Simulation summary

RPBE//rev-vdW-DF2 run on F adatom on Ru(0001) already carrying 11.8 O atoms/nm², A = 1.02 nm² (remark: the same calculation in rev-vdW-DF2 missed its lab check on clean surfaces) finished: E_ad (negative = bound) = -2.99 eV, change in adsorption energy relative to the clean surface (positive = weaker binding) = 0.75 eV
rev-vdW-DF2//r2SCAN+rVV10 run on amorphous HfO2 with 6.7 OH per nm², reaction [C4H9S]* + HfI4 → I* + [C4H9S]HfI3 at a full inhibitor layer of butanethiol (bound by BuSH + OH* → C4H9S* + H2O; 3.3 per nm²), less one molecule per cell,, 1.19 nm² cell (remark: not checked against measurements; one patch of a glass that a learned potential made) finished: ΔE_rxn (separated reactants → separated products) = 0.15 eV
transition-state theory on r2SCAN+rVV10 run on clean Cu(111) surface, reaction EtI → I* + C2H5* (EtI = iodoethane), 10 Pa gas pressure, 0.88 nm² cell (remark: this method missed its lab check on sticking probabilities) finished: Arrhenius activation energy referenced to the adsorbed state at 250 °C = 0.22 eV, log10 A (s⁻¹), reaction from the adsorbed state, 250 °C = 13.7, log10 k_fwd (k_fwd in s⁻¹, adsorbed reactant) at 250 °C = 11.6, decadic logarithm of the reverse reaction rate constant, k in s⁻¹, at 250 °C = 2.0, base-10 logarithm of the per-site forward rate in s⁻¹ at 250 °C, assuming no reverse reaction = 4.3
r2SCAN+rVV10 run on AlN(0001), with OH on three in four of the top Al atoms and H2O on the rest, etch step *Al + *OH + HF(g) → *Al-F + H2O(g) (HF turning OH into H2O), 1.00 nm² cell (remark: not checked against measurements; the polar slab has an unscreened field; the surface is metastable, as it has a lower form) finished: TS energy relative to separated reactants = -0.30 eV, backward barrier from the adsorbed product state = 0.58 eV
DFT (r2SCAN) run on Al_i in a-C:H with 36 at.% H, defect charge +1, energetically preferred site of each cell, arithmetic mean over cells (remark: this method missed its lab check; the glass is a bond-switching model; charge or spin leaves the guest in some cells) finished: nearest-neighbour distance from Al = 2.12 Å
HSE06-D3(BJ)//r2SCAN+rVV10 run on F/NH-terminated a-Si3N4 (4.3 F/nm², 4.3 NH/nm²), etch step (*N)2SiF2 + CF4(g) → (*N)SiF3 + *N(CF3) (CF4 breaking the Si-N back bond; once the site has reacted with 1 HF), Si center, neighbors before reaction F (1.58 Å), F (1.58 Å), N (1.72 Å) and N (1.74 Å), scission of the 1.72 Å bond, 1.16 nm² cell (remark: r2SCAN+rVV10 missed its lab check on barriers; its edge-sharing tetrahedra may be unusually reactive; one patch of a glass that a learned potential made; one site of one small amorphous model; the surface is metastable, as it has a lower form) finished: E(TS) − E(adsorbed reactants) = 4.00 eV, barrier height relative to the separated reactants = 3.75 eV, backward activation energy E_a,b = 4.44 eV, overall E_a (max. rise from any state to a later state) = 4.00 eV
HSE06 on r2SCAN geometries run on indium zinc oxide (amorphous, 1 In per 5 Zn), O atom (bonded to 1 In and 3 Zn; 3.91 Å from the defect) at interstitial H (charge +1; as a hydroxyl; nearest metals Zn at 2.4 Å, Zn at 2.4 Å, Zn at 2.4 Å, Zn at 2.5 Å and Zn at 2.5 Å) (remark: such values missed their lab check; a learned potential made the glass) finished: ¹⁷O quadrupolar coupling constant C_Q = 2.47 MHz
r2SCAN+rVV10 run on a single F adatom on Mo(110) finished: d(ad–Mo), shortest, most stable site = 2.13 Å, h_ad at the global-minimum site (zero at the clean surface's outermost atom) = 1.48 Å, q_Bader at the most stable adsorption site = -0.75 e, abs(m_s) of the adatom from Hirshfeld partitioning, lowest-energy adsorption site = 0.00 μB
DFT (r2SCAN) run on Ge, carbon substitutional finished: net atomic charge of C from Bader analysis, defect charge state 0 = -1.19 e
CCSD(T)//ωB97X-D3(BJ) run on ionizing collision of an electron with a free MoOF molecule producing MoF + O⁺ + 2e (remark: not checked against measurements; a large triples correction) finished: 0 K thermochemical threshold energy = 20.12 eV
B3LYP-D4/C-PCM run on the transition state in the aqueous cleavage of the Ge-Si bond of GeH2(SiH3)-SiH3 (a cluster model of SiGe) by acid hydrolysis with H3O⁺, 3 further explicit waters, etchant at 1 mol/L, direct path with no adduct; at this point: Ge-O forms, Ge-Si breaks and 2 H transfers finished: internuclear distance of the scissile Ge–Si bond to the leaving group = 2.784 Å, modulus of the imaginary frequency ω_i = 1434 1/cm, length of the forming Ge–O bond = 2.260 Å, angle of the bond being formed to the leaving-group bond = 166 °
r2SCAN ΔSCF run on rutile SnO2 (space group P4_2/mnm, No. 136), nitrogen–antimony complex (N_O–Sb_Sn), charge 0, atom: O with 1 Sb at 2.03 Å and 2 Sn at 2.10 to 2.11 Å, 2.0 Å from the defect (remark: such values missed their lab check) finished: ΔE_B(O 1s) relative to the perfect crystal = 0.31 eV, initial-state O 1s binding-energy shift with respect to the pristine crystal = 0.41 eV, ΔE_B(O 1s) due to final-state effects (vs. the pristine host) = -0.10 eV
RPBE//r2SCAN+rVV10 run on α-cristobalite SiO2(101) with single silanols (one OH per surface Si) at 4.9 per nm², reaction O-Hf(OMe)3* + H2S → O-Hf(OMe)2(SH)* + MeOH (co-reactant's ligand exchange; following O-H* + Hf(OMe)4 → O-Hf(OMe)3* + MeOH; the grafted Hf is bonded to one O and one OH of the surface), surface supercell of 1.63 nm² (remark: not checked against measurements) finished: adsorption energy before reaction (negative if bound) = 0.16 eV, ΔE_rxn from the separated reactants to the separated products = 0.20 eV, ΔE_rxn from the separated reactants to the adsorbed products, prior to desorption = -0.03 eV, E_des (product) = 0.23 eV
r2SCAN with HSE06 band edges run on alpha-TeO2 (space group P4_12_12, No. 92), sulfur replacing oxygen (remark: a further charge may be stable) finished: highest stable charge state = 4 e, lowest stable charge state = -2 e
rev-vdW-DF2 run on surface reaction WF6* + Si* ⟶ WF5* + SiF* on the W(110) slab (remark: this method missed its lab check; an adsorbed state has a lower form, perhaps behind a barrier) finished: ΔE‡ from the separately adsorbed reactants = 0.72 eV
DD-r2SCAN run on monoclinic ZrO2, sulfur replacing oxygen, at the O site with 3 Zr neighbors (average distance 2.09 Å), spin moment 1 μB in the +3 charge state and 0 μB in the +2 charge state, with the +2 charge state in a metastable structure (remark: it has rearranged away from the named sites; one charge is never the lowest (negative U); such values missed their lab check) finished: vertical emission energy for radiative capture of an electron by the defect in charge state +3 = 3.46 eV, vertical absorption energy for exciting an electron from the defect at charge +2 to the conduction band = 5.63 eV
r2SCAN with semicore states run on amorphous oxide with a metal composition of In:Ga:Zn = 1:3:6, O atom (bonded to 2 Ga and 2 Zn at 1.99 to 2.05 Å), sample 4, generated by quenching, no defect introduced (remark: such values missed their lab check; a learned potential made the glass) finished: ¹⁷O quadrupolar coupling constant C_Q = 3.58 MHz
PBEsol on HSE06 geometries run on wurtzite GaN (space group P63mc), Mn on Ga's site, charge 0, spin 2, about C3v symmetry, nucleus: Mn with 4 N at 1.91 to 2.01 Å, part of the defect and with the most spin (remark: transition-metal guests' couplings missed their lab check; the orbital term is left out, and may be large) finished: A_iso(⁵⁵Mn) = -85.9 MHz, dipolar part T of the ⁵⁵Mn hyperfine interaction (A∥ = a_iso + 2T) = -28.2 MHz
r2SCAN on HSE06 geometries run on 4H-SiC (space group P6_3mc, No. 186), boron replacing carbon, 4H polytype, charge +1, spin 1, on the quasi-cubic site of C, about Cs symmetry, nucleus: B with 4 Si at 1.93 to 2.01 Å, part of the defect and with the most spin (remark: the ground state is unsure) finished: boron-11 quadrupole coupling constant (QCC) = -1.61 MHz, spin density integrated over the atom's Voronoi cell = 0.496 electrons
ωB97M-V/C-PCM//B3LYP-D4 run on the aqueous cleavage of the Si-N bond of Si(OH)3-NHSiH3 (a cluster model of silicon nitride) by H2O2 (keeping its O-O bond), 3 further explicit waters, etchant at 1 mol/L, associative path (remark: this method missed its lab check; in ωB97M-V/SMD it lies below a neighboring minimum, so is no barrier from that side) finished: ΔG at 25 °C from the separated reactants to the first transition state (Si–O bond formation with hydrogen transfer) = 92.1 kJ mol⁻¹, ΔG of TS2 vs. separated reactants (H transfer, 25 °C) = 85.3 kJ mol⁻¹
LAK on r2SCAN geometries run on reduced-density amorphous InGaZnO4 (ρ = 4.75 g cm⁻³), Ga atom (bonded to 4 O; 3.64 Å from the defect) at an O vacancy holding two H (charge 0; as two H on metals; the missing O was bonded to 1 Ga and 2 Zn; nearest metals Ga at 1.8 Å, Zn at 2.0 Å, Zn at 2.8 Å, In at 2.9 Å and Ga at 3.7 Å) (remark: such values missed their lab check; a learned potential made the glass) finished: ⁷¹Ga C_Q = -9.7 MHz
r2SCAN on HSE06 geometries run on bixbyite In2O3 (space group Ia-3), Mg on In's site, charge 0, spin 1/2, on the In site with 6 O at a mean 2.19 Å, about C2 symmetry, nucleus: In with 6 O at 2.12 to 2.24 Å, 4.45 Å from the atom with the most spin, mean of 2 alike (remark: a lower, rearranged state exists) finished: NQCC of ¹¹⁵In = 135 MHz, spin density integrated over the atom's Voronoi cell = 0.000 electrons
RPBE on rescaled r2SCAN geometries run on Ir (space group Fm-3m, No. 225), freestanding 0.77 nm (100) film, 4 monolayers, 300 K, transport along [001] (remark: not checked against measurements) finished: ballistic conductance normalised to width = 22.1 G₀/nm, conductance per unit cross-section in the ballistic limit = 2.20 ×10¹⁵ S/m², ballistic conductance per unit area normalised by its bulk value = 1.09, σ/σ_bulk (same constant τ) = 0.761
ωB97M-V//ωB97X-D3(BJ) run on gaseous SiHClBr2, name: dibromochlorosilane finished: ionisation energy (vertical) = 10.93 eV, AIE = 10.38 eV
ωB97M-V//ωB97X-D3(BJ) run on the gas-phase abstraction Ir(EtCp)(chd) + H → Ir(cyclo[CH2CHCHCHCHCH])(EtCp) + H2, chd: 1,3-cyclohexadiene (remark: this method missed its lab check on transition metals' reaction enthalpies) finished: enthalpy change from reactants to products at 298 K = -54.1 kJ mol⁻¹, reaction Gibbs energy Δ_rG at 100 °C and 1 bar = -66.7 kJ mol⁻¹, reaction Gibbs energy Δ_rG at 200 °C and 1 bar = -70.4 kJ mol⁻¹, reaction Gibbs energy Δ_rG at 300 °C and 1 bar = -74.3 kJ mol⁻¹, reaction Gibbs energy Δ_rG at 400 °C and 1 bar = -78.2 kJ mol⁻¹
LAK run on K (space group Cmcm), r2SCAN structure, axes a < b < c (remark: in the main functional it relaxed into a higher symmetry) finished: ⟨v_F⟩ = 8.67 ×10⁵ m/s
ωB97X-D3(BJ) run on the gas-phase reaction Si(CH3)3(OCH3) + SiF(OSiH3)3 → SiF(CH3)3 + Si(OCH3)(OSiH3)3, second reactant: a molecular model of a fluoride; surface modeled: silica finished: ΔS_rxn at 298 K and 1 bar = 5.2 J/(mol K), ZPE correction to ΔH_rxn = -0.5 kJ mol⁻¹
HSE06-D3(BJ)//r2SCAN+rVV10 run on bare α-Al2O3(0001), reaction AlMe3 → AlMe2* + Me* (dissociative adsorption), 1.37 nm² cell finished: calculated E_gap (thin slab, incl. surface states, before reaction) = 6.16 eV, vacuum-referenced highest occupied level of the unreacted slab = -7.44 eV, lowest unoccupied energy level of the starting slab with respect to vacuum = -1.28 eV
HSE06 + transition-state theory with a kT/h prefactor run on undercoordinated Si atom with three C neighbours near the interface of 4H-SiC/SiO2 on the polar faces of the 4H-SiC, 0.8 Å into the 4H-SiC from interface 1, the Si face, (0001), of 4H-SiC against SiO2, total charge 0, reaction: Si-H + HF → Si-F + H2 (remark: one path at one site in one model; not checked against measurements) finished: log10 of the forward rate constant (s⁻¹) from the ZPE-corrected barrier at 125 °C = -4.6, log10 of the forward rate constant (s⁻¹) from the ZPE-corrected barrier at 400 °C = 2.8, common logarithm of the zero-point-corrected back-reaction rate in s⁻¹ at 125 °C = -13.0, common logarithm of the zero-point-corrected back-reaction rate in s⁻¹ at 400 °C = -2.2
DD-RSH-CAM run on ordered PbZr0.5Ti0.5O3 (space group R3m, No. 160), interstitial ruthenium (remark: a lower state may be missing; less sure for a partly filled d or f shell; this method missed its lab check) finished: charge-state transition level (2+/+) referenced to the VBM = 2.56 eV, charge-state transition level (2+/+) under the CBM = 1.82 eV, charge-state transition level (+/0) referenced to the VBM = 3.19 eV, charge-state transition level (+/0) under the CBM = 1.20 eV
PW6B95-D3(BJ)//ωB97X-D3(BJ) run on vapor-phase conversion of In(CH3)3 and BCl3 into In(CH3)2Cl and BCl2CH3 by exchange of ligands (remark: not checked against measurements) finished: enthalpy change from reactants to products at 298 K = -105.0 kJ mol⁻¹
PBE0-D3(BJ)//ωB97X-D3(BJ) run on insertion reaction WO2Cl2 + SiH2 → WO2(SiH2Cl)Cl in the gas phase (remark: the same calculation in ωB97M-V missed its lab check on transition metals' reaction enthalpies) finished: enthalpy change from reactants to products at 298 K = -212.3 kJ mol⁻¹